Computed values

We ran r2SCAN on Al1 B1 P2 in P3m1, trigonal (at 6 GPa) and found that its lattice constant a is 3.442 Å, its lattice constant c is 5.917 Å, its density is 2.728 g/cm³, its mean distance to the nearest neighbour is 2.058 Å, its shortest distance from Al to its first shell of neighbours is 2.232 Å and its longest distance from Al to its first shell of neighbours is 2.334 Å.
When P1 Pt1 Y1 in P-6m2, hexagonal is calculated with MS0, the volume is 18.9 Å³/atom.
We ran r2SCAN on Ba1 Si2 Zn2 in P-3m1, trigonal and found that its density of states within about 0.2 eV of the Fermi level is 0.582 states/eV per atom, its Drude plasma energy (mean over directions) is 4.500 eV, its Drude plasma energy (in the basal plane) is 4.720 eV, its Drude plasma energy (along c) is 4.023 eV, its resistivity times mean free path, ρλ (mean over directions) is 14.11 10⁻¹⁶ Ω m² and its resistivity times mean free path, ρλ (in the basal plane) is 13.09 10⁻¹⁶ Ω m².
When ordered Zn0.5Hg0.5Se in Cm, monoclinic (uniaxial [001] strain of +2%, laterally clamped) is calculated with PBEsol (remark: without LO-TO splitting), the highest zone-center phonon is 200 cm-1.
When Cs3 F5 K1 Rb1 in Cm, monoclinic is calculated with PBEsol (remark: doubtful), the hole mass (harmonic mean over directions) is 4.554 m_e.
We ran r2SCAN on Ga1 Li1 Se2 in P-4m2, tetragonal and found that its density is 4.236 g/cm³, its mean distance to the nearest neighbour is 2.447 Å, its lattice constant a is 3.907 Å, its lattice constant c is 6.023 Å and its mean distance from the Se site to its 4 nearest neighbours is 2.467 Å. In the lab, Ga1 Li1 Se2 (Pna21) shows a density of 4.24 g/cm³ (single crystal, calculated from X-ray cell).
When As2 Os3 in P-3m1, trigonal is calculated with MS-B86bl, the density of states within about 0.2 eV of the Fermi level is 0.698 states/eV per atom.
We ran PBEsol on ordered LiTe0.5S0.5 in Cm, monoclinic (remark: doubtful: it relaxed to a cell whose proportions differ from the given one's by over 8%) and found that its theoretical band gap is 0.33 eV.
When Ge1 Hf2 N1 in P63/mmc, hexagonal is calculated with PBEsol, the bulk modulus is 182 GPa.
We ran PET-OMAD-S (machine-learned potential) on Bi1 Cs1 Na2 in Pmmn, orthorhombic (at 3 GPa) (remark: doubtful: the result may have an error that comes from the set-up or the analysis; without LO-TO splitting) and found that its highest zone-center phonon is 172 cm-1.
When Ba2Zn2AsSbF2 in P4mm is calculated with PBEsol (remark: without LO-TO splitting), the highest zone-center phonon is 253 cm-1.
When Cu1 F3 in C2/m, monoclinic (-2.4% biaxial (001) strain at constant perpendicular cell length) is calculated with r2SCAN+rVV10, the magnetic moment is 0.50 μB/atom.
When HfNb3CN3 in Amm2 is calculated with HSE06, the theoretical band gap is 0.00 eV.
When In1 N4 Sc2 Y1 in Pmmm, orthorhombic (ε_biax = +2.25% in the (010) plane) is calculated with PBEsol, the theoretical smallest direct gap is 0.566 eV.
When BaTiMnBi2O in Pmmm is calculated with r2SCAN (remark: doubtful), the density of states within about 0.2 eV of the Fermi level is 0.437 states/eV per atom, the spin polarisation near the Fermi level is 4.97 % and the largest spin moment on one atom is 3.836 μB.
When Al1 Ga1 N1 P1 in R3m, rhombohedral is calculated with MACE-MPA-0 (machine-learned potential), the shear modulus (Hill average) is 42.84 GPa, the Young's modulus (Hill average) is 110.7 GPa, the elastic constant C11 is 144.6 GPa, the elastic constant C12 is 58.55 GPa, the elastic constant C13 is 49.80 GPa and the elastic constant C33 is 195.1 GPa.
We ran HSE06 on As2 Cs3 Ga3 H3 Sb1 in R3, rhombohedral and found that its highest zone-centre vibration of the computed cell is 1631 cm⁻¹ and its energy of mixing from CsGaSbH and CsGaAsH in the P3m1 structure is 1.847 meV/atom.
We ran r2SCAN on Li1 Lu1 S2 in I41/amd, tetragonal and found that its volume is 19.4 Å³/atom.
When Ba4 Br1 Cl1 P2 in P2/m, monoclinic is calculated with r2SCAN+D4 (remark: without LO-TO splitting), the highest zone-center phonon is 237 cm-1.
When C2 Ge1 Nb4 Sb1 in P-6m2, hexagonal is calculated with vdW-DF-cx, the density of states within about 0.2 eV of the Fermi level is 0.529 states/eV per atom.
We ran optB88-vdW on Al1 Ni1 Ti1 W1 in F-43m, cubic and found that its density of states within about 0.2 eV of the Fermi level is 1.286 states/eV per atom, its mean Fermi velocity is 2.119 10⁵ m/s, its shear modulus (Hill average) is 41.61 GPa, its Young's modulus (Hill average) is 115.4 GPa, its elastic constant C11 is 208.8 GPa and its elastic constant C12 is 148.9 GPa.
When Se4 Sn3 Te2 in P-3m1, trigonal is calculated with vdW-DF2, the formation energy is -0.15 eV/atom.
When Nb2Ru in P-3m1 is calculated with HSE06, the density of states within about 0.2 eV of the Fermi level is 0.324 states/eV per atom, the shear modulus (Hill average) is 107.7 GPa, the Young's modulus (Hill average) is 281.0 GPa, the elastic constant C11 is 374.6 GPa, the elastic constant C12 is 157.6 GPa and the elastic constant C13 is 185.7 GPa.
We ran HSE06 on Mn2SiSe4 in Cmmm and found that its lowest optical phonon at the zone centre (negative if imaginary) is 80.33 cm⁻¹.